Simulation summary

formula  space group  case  method  remark  result
infinite-layer CuSrO2  -  +4.5% shear strain between [110] and [001]  vdW-DF-cx  -  density of states within about 0.2 eV of the Fermi level 0.185 states/eV per atom; mean Fermi velocity 6.577 10⁵ m/s; energy relative to the unstrained cell 4.981 meV/atom; shear stress 2.696 GPa
Sc3GeSe2  Immm  -  PBEsol  -  density of states within about 0.2 eV of the Fermi level 0.329 states/eV per atom; shear modulus (Hill average) 55.48 GPa; Young's modulus (Hill average) 137.1 GPa; Poisson's ratio (Hill average) 0.235; longitudinal speed of sound in a polycrystal 5.614 km/s; transverse speed of sound in a polycrystal 3.303 km/s
Hf6TeSe3  Amm2  +0.5% biaxial strain in the (001) plane  optB88-vdW  -  density of states within about 0.2 eV of the Fermi level 0.367 states/eV per atom
Ni2PdCo  #160  -1.2% biaxial strain in the (0001) plane  r²SCAN  -  density of states within about 0.2 eV of the Fermi level 1.000 states/eV per atom; mean Fermi velocity 3.474 10⁵ m/s; spin polarisation near the Fermi level -68.69 %; largest spin moment on one atom 2.057 μB; energy relative to the unstrained cell 4.560 meV/atom; mean in-plane stress, positive in tension -5.430 GPa
C54 TiSi2  Fddd  -2.4% uniaxial strain along [100]  AM05  -  density of states within about 0.2 eV of the Fermi level 0.363 states/eV per atom; energy relative to the unstrained cell 8.805 meV/atom; uniaxial stress, positive in tension -8.698 GPa
Ag3AsSe4  #215  -2.4% biaxial strain in the (111) plane, other dimensions held  BLYP  doubtful  density of states within about 0.2 eV of the Fermi level 0.657 states/eV per atom
hexagonal WC  P-6m2  +1.5% biaxial strain in the (11-20) plane  r²SCAN+SOC  -  density of states within about 0.2 eV of the Fermi level 0.123 states/eV per atom; energy relative to the unstrained cell 13.16 meV/atom; mean in-plane stress, positive in tension 13.23 GPa
Pd5In  R32  -  HSE06  -  density of states within about 0.2 eV of the Fermi level 0.428 states/eV per atom; shear modulus (Hill average) 42.75 GPa; Young's modulus (Hill average) 117.7 GPa; elastic constant C11 220.6 GPa; elastic constant C12 141.2 GPa; elastic constant C13 113.0 GPa
YSi2Ge2  #164  -  LDA  -  density of states within about 0.2 eV of the Fermi level 0.546 states/eV per atom
ZnAuAg2Ba  #107  -  HSE06  -  density of states within about 0.2 eV of the Fermi level 0.383 states/eV per atom
MgSc2Ru  P4/mmm  on the lattice of MgSc2Zr  r²SCAN  -  density of states within about 0.2 eV of the Fermi level 0.461 states/eV per atom; mean Fermi velocity 5.105 10⁵ m/s
PtTiS2Se2  #164  -  HSE06+D3(BJ)  -  density of states within about 0.2 eV of the Fermi level 0.119 states/eV per atom
InPt2Al  #63  on the lattice of MgPt2In  HSE06  -  density of states within about 0.2 eV of the Fermi level 0.308 states/eV per atom
TiZr2MoN4  #25  -  HSE06  -  density of states within about 0.2 eV of the Fermi level 0.287 states/eV per atom
PdRuF6  R-3  -1% biaxial strain in the (0001) plane  r²SCAN  doubtful: two programs disagree under PBEsol  density of states within about 0.2 eV of the Fermi level 0.549 states/eV per atom
Ge2SiC  #25  +3% biaxial strain in the (001) plane, other dimensions held  r²SCAN+D3(BJ)-ATM  -  density of states within about 0.2 eV of the Fermi level 0.204 states/eV per atom; mean Fermi velocity 9.047 10⁵ m/s
SrIrGe2  R-3m  +0.75% biaxial strain in the (0001) plane  LDA  -  density of states within about 0.2 eV of the Fermi level 0.591 states/eV per atom; mean Fermi velocity 4.157 10⁵ m/s; energy relative to the unstrained cell 1.533 meV/atom; mean in-plane stress, positive in tension 1.759 GPa
Al2Co2Ti  #139  -  HSE06  doubtful: it relaxed to a cell whose proportions differ from the given one's by over 8%  density of states within about 0.2 eV of the Fermi level 0.434 states/eV per atom; spin polarisation near the Fermi level -15.97 %; largest spin moment on one atom 1.855 μB
WGe2  #139  +2% biaxial strain in the (001) plane, other dimensions held  r²SCAN  -  density of states within about 0.2 eV of the Fermi level 0.203 states/eV per atom; mean Fermi velocity 4.356 10⁵ m/s; energy relative to the unstrained cell 16.61 meV/atom; mean in-plane stress, positive in tension 8.443 GPa
In3Te  #166  -  r²SCAN  -  density of states within about 0.2 eV of the Fermi level 0.384 states/eV per atom; mean Fermi velocity 9.569 10⁵ m/s; Drude plasma energy (mean over directions) 5.968 eV; Drude plasma energy (along c) 6.206 eV; resistivity times mean free path, ρλ (mean over directions) 14.75 10⁻¹⁶ Ω m²; resistivity times mean free path, ρλ (in the basal plane) 15.55 10⁻¹⁶ Ω m²
Zn3SnSe3Te  #160  -  PBEsol  -  density of states within about 0.2 eV of the Fermi level 0.185 states/eV per atom
InZnTi4N2  #187  -2% uniaxial strain along [1-100]  rMS-RPBEl  -  density of states within about 0.2 eV of the Fermi level 0.457 states/eV per atom
RuYK2O6  #225  -  r²SCAN+rVV10  -  density of states within about 0.2 eV of the Fermi level 0.429 states/eV per atom
Pt2S3Te  #156  +1.5% biaxial strain in the (0001) plane  SCAN  -  density of states within about 0.2 eV of the Fermi level 0.141 states/eV per atom
ZrN  #194  -  HSE06  -  density of states within about 0.2 eV of the Fermi level 0.224 states/eV per atom; mean Fermi velocity 7.902 10⁵ m/s
Sn2Cu  #225  -  PBEsol  doubtful  density of states within about 0.2 eV of the Fermi level 0.499 states/eV per atom; mean Fermi velocity 10.73 10⁵ m/s
Y3Fe2Zn  P4/mmm  -  optB88-vdW+SOC  -  density of states within about 0.2 eV of the Fermi level 1.460 states/eV per atom; largest spin moment on one atom 1.465 μB; largest orbital moment on one atom, in size 0.079 μB
CuAgLaCa  #216  -  HSEsol  -  density of states within about 0.2 eV of the Fermi level 0.723 states/eV per atom; mean Fermi velocity 4.694 10⁵ m/s
Fe4Y2Si3Ge  #38  +1.2% biaxial strain in the (001) plane  HISS+SOC  -  density of states within about 0.2 eV of the Fermi level 0.376 states/eV per atom
Al2RhRu2Ti  #65  -  r²SCAN+SOC  -  density of states within about 0.2 eV of the Fermi level 0.358 states/eV per atom
IrPt3Mo4  #35  -  rev-vdW-DF2  -  density of states within about 0.2 eV of the Fermi level 0.587 states/eV per atom
CaAg2Ga3  P6/mmm  on the lattice of CaPd2Ga3  PBEsol  -  density of states within about 0.2 eV of the Fermi level 0.242 states/eV per atom; Drude plasma energy (mean over directions) 6.291 eV; Drude plasma energy (in the basal plane) 6.318 eV; Drude plasma energy (along c) 6.237 eV; resistivity times mean free path, ρλ (mean over directions) 13.03 10⁻¹⁶ Ω m²; resistivity times mean free path, ρλ (in the basal plane) 12.84 10⁻¹⁶ Ω m²